When a C atom (bonded to 2 C and N) of intact adsorbed aniline on fluorinated m-HfO2(001) with 7.6 bridging F/nm² (coverage 0.95 per nm²) is calculated with PBEsol ΔSCF on r2SCAN+rVV10 geometries (remark: not checked against measurements; one of several forms of this termination; the surface is metastable, as it has a lower form), the C 1s binding energy shift vs. C bound to N and 2 C in gaseous aniline is -0.01 eV.